3R-molybdenum ditelluride, at 6 GPa by rev-vdW-DF2 => computed band gap Eg 0.3 eV [measured: MoTe2 (2H, P63/mmc) at ambient pressure: band gap = 1.0 eV]